With r²SCAN, we obtain for C diffusion along the Σ7(321)[-111] STGB in fcc Ir (remark: this method missed its lab check) a segregation energy from its most stable site in bulk Ir (negative if bound) of -1.44 eV.